{"compound": "Mn2As", "system": "(110) film, about 8 Å thick, with Cu for the outermost Mn", "method": "r²SCAN", "average DOS within approximately ±0.2 eV of the Fermi level [states/eV per atom]": 0.465, "spin polarization near the Fermi level [%]": 18.06, "maximum local spin moment [μB]": 3.701}
{"compound": "AuCu2In4", "space_group": "C2/m", "method": "HSE", "average DOS within approximately ±0.2 eV of the Fermi level [states/eV per atom]": 0.322}
{"compound": "tetragonal Nb3Si2", "space_group": "P4/mbm", "system": "(100)-oriented surface, slab thickness = 16.8 Å", "method": "HSE", "average DOS within approximately ±0.2 eV of the Fermi level [states/eV per atom]": 0.454}
{"compound": "TiNi4", "space_group": "I4/m", "system": "(110) surface, 11.9 Å film", "method": "r2SCAN+rVV10", "average DOS within approximately ±0.2 eV of the Fermi level [states/eV per atom]": 1.131}
{"compound": "tetragonal CaRuBN", "space_group": "P4/nmm", "system": "(100)-oriented surface, slab thickness = 7.1 Å", "method": "v2-sregTM", "average DOS within approximately ±0.2 eV of the Fermi level [states/eV per atom]": 0.609}
{"compound": "cubic In3Sn", "space_group": "Pm-3m", "method": "r2SCAN+SOC", "remark": "doubtful", "average DOS within approximately ±0.2 eV of the Fermi level [states/eV per atom]": 0.377, "⟨vF⟩ [10⁵ m/s]": 12.02}
{"compound": "tetragonal Ti5MoRu4", "space_group": "P4/mmm", "method": "r²SCAN", "average DOS within approximately ±0.2 eV of the Fermi level [states/eV per atom]": 0.482}
{"compound": "Ba3Ga2Ge2", "space_group": "Immm", "system": "(010) surface, 7.5 Å film", "method": "HSE", "average DOS within approximately ±0.2 eV of the Fermi level [states/eV per atom]": 0.475}